Simulation summary

Compound & Space group & Case & expt. & Theory & Computed band gap [eV] \\
\hline
γ-Nb4N3 & I4/mmm & -0.75% uniaxial strain along [110] & unstrained Nb4N3 (tetragonal, I4/mmm): band gap = 0 eV (a metal, no gap) & optPBE-vdW & 0.0 \\